When Sr2OCl2 (Cmmm) (same cell size and shape as Ba2OCl2) is calculated with LDA, the CBM effective mass is 0.41 mₑ. We ran PBE+D3(BJ) on a sheet of GaTe and found that its CBM effective mass is 0.28 mₑ. When the lead zirconium titanium oxide Pb3ZrTi2O9 (P4mm) (biaxially strained by -1.5% in the (001) plane) is calculated with PBEsol, the CBM effective mass is 0.81 mₑ. We ran optB88-vdW on YTaBr7F (P1) (remark: doubtful) and found that its CBM effective mass is 2.66 mₑ. When MgGeO2 (P4/nmm) is calculated with PBEsol, the CBM effective mass is 0.44 mₑ. We ran LDA on the indium gallium aluminum oxide InGaAl2O6 (Cm) and found that its CBM effective mass is 0.27 mₑ. We ran PBEsol on MgAgPO4 (Cmcm) and found that its CBM effective mass is 0.40 mₑ. When H4NF (P6_3mc) is calculated with PBE, the CBM effective mass is 0.63 mₑ. We ran PBEsol on CsCaH3 (caesium calcium hydride) (Pm-3m) (biaxially strained by +2% in the (111) plane) and found that its CBM effective mass is 0.45 mₑ. When AgAsF4 (Cmmm) is calculated with PBE, the CBM effective mass is 0.95 mₑ. We ran PBEsol on the tin arsenide Sn3As4 (P-43m) and found that its CBM effective mass is 0.08 mₑ. When LaCuOTe (lanthanum copper oxytelluride) (P4/nmm) ([110]–[001] shear strain: +4.5%) is calculated with PBE, the CBM effective mass is 0.50 mₑ. When the zinc thallium scandium oxide ZnTlScO4 (R3m) is calculated with PW91, the CBM effective mass is 0.22 mₑ. We ran RPBE on the yttrium scandium aluminum nitride YSc2Al2N5 (R3m) and found that its CBM effective mass is 0.33 mₑ. We ran PBEsol on the sodium chromium selenide NaCrSe2 (R-3m) (-1.5% [1-100] uniaxial strain) (remark: doubtful) and found that its CBM effective mass is 0.37 mₑ. When Ca2Mg4AsBi3 (Cm) (+2.4% [001] uniaxial strain) is calculated with SCAN, the CBM effective mass is 0.06 mₑ. We ran PBE on the sodium lithium barium phosphide NaLiBa2P2 (P-62m) and found that its CBM effective mass is 0.31 mₑ. When HfZrS3Se (P3m1) (+2% uniaxial strain along [0001]) is calculated with r2SCAN+rVV10, the CBM effective mass is 0.57 mₑ. We ran GFN1-xTB (tight binding) on Mo4SSe7 (P3m1) (biaxially strained by -1.6% in the (0001) plane) (remark: doubtful: it relaxed to a cell whose proportions differ from the given one's by over 8%) and found that its CBM effective mass is 0.95 mₑ. When the tungsten molybdenum telluride WMo3Te8 (Imm2) (-1.5% (010) biaxial strain, out-of-plane dimension fixed) is calculated with rev-vdW-DF2 (remark: doubtful), the CBM effective mass is 0.43 mₑ. We ran PBEsol on the yttrium scandium gallium nitride YSc2Ga3N6 (C2) (same cell size and shape as YSc2Al3N6) and found that its CBM effective mass is 0.44 mₑ. When TiGe2O6 (C2) (biaxially strained by -1% in the (010) plane) is calculated with PBE, the CBM effective mass is 1.45 mₑ. We ran SCAN on the mercury zinc sulfide HgZnS2 (Cm) and found that its CBM effective mass is 0.10 mₑ. We ran PBE on the lutetium indium gallium oxide Lu2InGaO6 (P-6m2) and found that its CBM effective mass is 0.34 mₑ.